DFT results

compound  symmetry  case  method  remark  DOS within ~0.4 eV of E_F [states/eV per atom]
CaPd12  P6/mmm  Cd substituting for Pd (15-fold site), 8.33% Cd  optB86b-vdW  doubtful  1.305
IrPd3Ge2Si2  Pm, monoclinic  substitutional As impurity at the Ge site (site 2 of 2), 12.5% As  hybrid DFT (HSE06)  -  0.200
Ca2ScPt4Si3  C222, orthorhombic  neutral interstitial O atom, 30-atom cell  DFT-PBEsol  doubtful: the average over energy may be far from the value at the Fermi level itself, and can even change the other way  0.505
Zr4AuC2As  P-6m2, hexagonal  -  DFT (r2SCAN)  -  0.479
RhPt3Al4  R3, rhombohedral  substitutional Pd impurity at the Pt site, 1 in 12  HISS  -  0.347
PtCu3  I4/mmm, tetragonal  substitutional Pd impurity at the Cu site (site 2 of 2), 1 in 24  mBEEF  -  0.413
FeZn2Al4Ga2  Amm2, orthorhombic  -  DFT (r2SCAN)  -  0.395
BaMg2Ag4Zn  R-3m, rhombohedral  neutral Ba interstitial, 32-atom cell  DFT (r2SCAN)  -  0.417